Calculated properties

trigonal MgPb₂SSe₂ (space group P3m1), (112̄0) surface plane, 10.2 Å thick film by SCAN+rVV10 → calculated band gap 1.54 eV
tetragonal CoFeTa₄ (space group I422), (100) surface plane, 6.0 Å thick film by HSE06 → calculated band gap 0.00 eV
monoclinic At₄Ba₄Pb (space group C2/m) by TM → calculated band gap 0.31 eV
W2SeTe3 (space group P21/m), sheet, 1 layer by HSE12s → calculated band gap 1.47 eV